Crystal & Space group & Case & Method & Remark & Result \\
\hline
β-Ga2O3 & C2/m & C on O's site next to Zn on Ga's site, in its lowest form at each charge & HSE & the pair may not be bound; not checked against measurements & lowest principal value of the defect elastic dipole, q = -1, Fermi energy at the valence-band maximum (expansion positive) -2.0 eV; median eigenvalue of P_ij for q = -1 and E_F = E_v (positive = lattice expansion) 14.6 eV; maximum eigenvalue of the elastic dipole tensor P_ij for q = -1 and E_F = E_VBM (positive = expansive) 15.2 eV \\
zinc-blende GaSb & F-43m & vacancy of Ga next to interstitial H, in its lowest form at each charge & HSE & not checked against measurements & lowest principal value of the defect elastic dipole, q = -1, Fermi energy at the valence-band maximum (expansion positive) -7.8 eV; median eigenvalue of P_ij for q = -1 and E_F = E_v (positive = lattice expansion) -2.3 eV; maximum eigenvalue of the elastic dipole tensor P_ij for q = -1 and E_F = E_VBM (positive = expansive) -1.9 eV \\
baddeleyite-type hafnia & - & hydrogen-indium pair (Hᵢ–In_Hf), lowest-energy configuration for each charge state & HSE & the pair may not be bound; not checked against measurements & lowest principal value of the defect elastic dipole, q = -2, Fermi energy at the valence-band maximum (expansion positive) 2.2 eV; median eigenvalue of P_ij for q = -2 and E_F = E_v (positive = lattice expansion) 6.9 eV; maximum eigenvalue of the elastic dipole tensor P_ij for q = -2 and E_F = E_VBM (positive = expansive) 17.0 eV \\
rhombohedral LAO & R3̄c, rhombohedral & titanium atom occupying an aluminum lattice site (Ti_Al), lowest-energy configuration for each charge state & r²SCAN & rough, as the host's stress is far from linear; the supercell may bias an open shell's anisotropy; not checked against measurements & P_min (q = 0), lowest principal value of the elastic dipole tensor P_ij (P > 0 for expansion) 6.3 eV; P_2 (q = 0), elastic dipole tensor eigenvalue with P_1 ≤ P_2 ≤ P_3 (positive for expansion) 12.0 eV; maximum eigenvalue of the elastic dipole tensor P_ij for q = 0 (positive = expansive) 13.5 eV \\
4H-silicon carbide & P6₃mc, hexagonal & chlorine-arsenic pair (Cl_C–As_Si), lowest-energy configuration for each charge state & HSE & not checked against measurements & lowest principal value of the defect elastic dipole, q = +1, Fermi energy at the valence-band maximum (expansion positive) 21.8 eV; median eigenvalue of P_ij for q = +1 and E_F = E_v (positive = lattice expansion) 22.3 eV; maximum eigenvalue of the elastic dipole tensor P_ij for q = +1 and E_F = E_VBM (positive = expansive) 24.6 eV \\
monoclinic zirconium dioxide & - & chlorine-carbon pair (Cl_O–C_O), lowest-energy configuration for each charge state & r²SCAN & not checked against measurements & lowest principal value of the defect elastic dipole, q = -1, Fermi energy at the valence-band maximum (expansion positive) 10.2 eV; median eigenvalue of P_ij for q = -1 and E_F = E_v (positive = lattice expansion) 25.5 eV; maximum eigenvalue of the elastic dipole tensor P_ij for q = -1 and E_F = E_VBM (positive = expansive) 32.4 eV \\
cubic Y2O3 & Ia-3 & Hf on Y's site next to a vacancy of Y, in the lowest form on its migration path & HSE & a rival form or path lies close; not checked against measurements & lowest principal value of the defect elastic dipole, q = -2, Fermi energy at the valence-band maximum (expansion positive) -2.8 eV; median eigenvalue of P_ij for q = -2 and E_F = E_v (positive = lattice expansion) 1.4 eV; maximum eigenvalue of the elastic dipole tensor P_ij for q = -2 and E_F = E_VBM (positive = expansive) 9.5 eV \\
bixbyite scandia & - & hydrogen-aluminum pair (Hᵢ–Al_Sc), lowest-energy configuration for each charge state & DD-r2SCAN & not checked against measurements & lowest principal value of the defect elastic dipole, q = +1, Fermi energy at the valence-band maximum (expansion positive) -9.6 eV; median eigenvalue of P_ij for q = +1 and E_F = E_v (positive = lattice expansion) -7.6 eV; maximum eigenvalue of the elastic dipole tensor P_ij for q = +1 and E_F = E_VBM (positive = expansive) -4.3 eV \\
zinc-blende gallium arsenide & - & chromium atom occupying a gallium lattice site (Cr_Ga), lowest-energy configuration for each charge state & r²SCAN & - & lowest principal value of the defect elastic dipole, q = -1, Fermi energy at the valence-band maximum (expansion positive) -2.1 eV; median eigenvalue of P_ij for q = -1 and E_F = E_v (positive = lattice expansion) 2.9 eV; maximum eigenvalue of the elastic dipole tensor P_ij for q = -1 and E_F = E_VBM (positive = expansive) 2.9 eV \\
α-gallium nitride & - & tin-iron pair (Sn_Ga–Fe_Ga), lowest-energy configuration for each charge state & DD-r2SCAN & not checked against measurements & lowest principal value of the defect elastic dipole, q = +1, Fermi energy at the valence-band maximum (expansion positive) 7.4 eV; median eigenvalue of P_ij for q = +1 and E_F = E_v (positive = lattice expansion) 11.4 eV; maximum eigenvalue of the elastic dipole tensor P_ij for q = +1 and E_F = E_VBM (positive = expansive) 11.5 eV \\
zinc-blende boron nitride & - & silicon-sulfur pair (Si_B–S_N), lowest-energy configuration for each charge state & r²SCAN & the pair may not be bound; not checked against measurements & lowest principal value of the defect elastic dipole, q = +1, Fermi energy at the valence-band maximum (expansion positive) 36.2 eV; median eigenvalue of P_ij for q = +1 and E_F = E_v (positive = lattice expansion) 44.6 eV; maximum eigenvalue of the elastic dipole tensor P_ij for q = +1 and E_F = E_VBM (positive = expansive) 44.6 eV \\
zinc-blende gallium phosphide & F4̄3m, cubic & hydrogen-sulfur pair (Hᵢ–S_P), lowest-energy configuration for each charge state & r²SCAN & not checked against measurements & P_min (q = 0), lowest principal value of the elastic dipole tensor P_ij (P > 0 for expansion) 2.7 eV; P_2 (q = 0), elastic dipole tensor eigenvalue with P_1 ≤ P_2 ≤ P_3 (positive for expansion) 2.7 eV; maximum eigenvalue of the elastic dipole tensor P_ij for q = 0 (positive = expansive) 5.1 eV \\